Calculated properties

compound & symmetry & case & functional & lowest optical-branch frequency at the BZ center (negative for an imaginary mode) [cm⁻¹] \\
\hline
B$_{2}$NP & P3m1 & - & DFT (r2SCAN) & 286.6 \\
fluorite-type CoSi$_{2}$ & - & -0.5% uniaxial strain along [111] & DFT-PBE & 325.2 \\
BaSrPb$_{2}$O$_{6}$ & P4/mmm & - & MACE-MPA-0 (machine-learned potential) & -83.27 \\
BaSc2ZrO6 & R32 & - & rigid-ion Morse (force field) & -232.1 \\
rutile VO2 & P42/mnm & - & DFT-PBE & -254.9 \\
Li$_{2}$AgAl & Fm$\bar{3}$m & on the lattice of Li2AgSn & PET-MAD-S 1.6 (machine-learned potential) & 90.56 \\
Ti$_{2}$VC$_{2}$Si & P6$_{3}$mc & - & PET-MAD-S 1.6 (machine-learned potential) & 95.99 \\
Si2GeSn & P3m1 & -1% biaxial strain in the (0001) plane & SevenNet-0 (machine-learned potential) & 75.40 \\